First-principles data

Within r2SCAN+rVV10, AuSrBaN (space group Cmcm, no. 63) is found to have a V/N of 24.9 A^3/atom.
Within hybrid DFT (HSE06), ZnSrAs2O7 (space group P21/c, no. 14) is found to have an electronic dielectric constant of 2.95, an optical refractive index of 1.72, a linear birefringence of 0.016, a reflectivity below the band gap of 0.070 and an electronic contribution to the polarizability of 14.2 Å³ per formula unit.
ordered AgIn0.5Ga0.5Te2 (space group I-4, no. 82) was studied in r2SCAN+rVV10, where its specific isochoric heat capacity cv at T = 298 K equals 0.213 J/(g K).
Within r2SCAN+U, SnZrMn2O6 (space group R3, no. 146) is found to have a Mn RMS displacement per axis at 0 K of 0.044 angstrom, a Zr RMS displacement per axis at 0 K of 0.033 angstrom, a Sn RMS displacement per axis at 0 K of 0.030 angstrom and an O RMS displacement per axis at 0 K of 0.056 angstrom.